- hexagonal aluminium nitride (P6̄m2, no. 187): PET-MAD-S 1.6+D3(BJ) (machine-learned potential) E − E_WZ 728.2 meV/atom
- rock salt strontium monoselenide (Fm3̄m, no. 225): GW (G0W0 from PBEsol) calculated minimum direct band gap 4.209 eV; vs expt.: smallest direct gap = 4.47 eV (NaCl structure, 2 K, at X)